First-principles data

When Sn2Sb2Se5 (P-3m1) is calculated with HSE06, the calculated band gap is 0.38 eV.